First-principles data

Crystal  Case  Theory  Remark  W 4f7/2 core-level binding energy relative to E_F (calibrated against one experimental peak) [eV]  ΔBE(W 4f7/2) vs. the substrate peak [eV]
adsorbate-free W(110)  surface W atom (bonded to H and 10 W, and to Br of the adsorbate; 0.1 Å above the adsorbate-free surface's top heavy atom) beside reacted HBr (split into Br (on W) and H (on W)), coverage 0.88 × 10¹⁴ cm⁻²  PBEsol ΔSCF on r²SCAN+rVV10 geometries  its lab check passed, but had no case like this; other products may be lower  31.37  -0.02